First-principles data

At the transition-state theory on HSE06-D3(BJ)//r2SCAN+rVV10 level, the reaction O-H* + WCl5 → O-WCl4* + HCl at a full inhibitor layer of (dimethylamino)trimethylsilane (bound by SiMe3(NMe2) + H* → SiC3H9* + C2H7N; 2.8 per nm²) on amorphous SiO2 with 4.1 OH per 100 Å² of surface (1.45 nm² cell, gas at 10 Pa) (remark: not checked against measurements; one patch of a glass that a learned potential made; the slab has a lower form; with estimated vibrations) shows a log10 of the rate constant of the reaction from the adsorbed state in s⁻¹ (400 °C) of -4.4.

According to transition-state theory on rev-vdW-DF2//r2SCAN+rVV10, the reaction N-H* + HfCp2Cl2 → N-Hf(C5H5)2Cl* + HCl (HfCp2Cl2 = dichlorobis(cyclopentadienyl)hafnium) at a full inhibitor layer of acetylacetone (enol) (bound by Hacac + NH2* → C5H7O2* + NH3; 3.4 per nm²) on amorphous Si3N4 with surface densities of 4.3 NH2 and 4.3 NH per nm² (1.16 nm² cell, gas at 10 Pa) (remark: not checked against measurements; from a constrained structure, not a true saddle; its edge-sharing tetrahedra may be unusually reactive; one patch of a glass that a learned potential made; the slab has a lower form; with estimated vibrations) has a log10 of the rate constant of the reaction from the adsorbed state in s⁻¹ (250 °C) of -74.1.